Calculated properties

[HSE06@PBE] tetragonal SrBaHf2O6 (P4/mmm), on the lattice of SrPbHf2O6: calculated band gap = 5.49 eV
[HSE06@PBE] rhombohedral PbSiF6 (R-3), -1% biaxial strain in the (10-10) plane: calculated band gap = 7.20 eV
[DFT-PBE] monoclinic Rb6GaAlO6 (Cm), -2.4% biaxial strain in the (001) plane: calculated band gap = 2.54 eV
[DFT (r2SCAN)] rhombohedral In5PAs4 (R3m): calculated band gap = 0.22 eV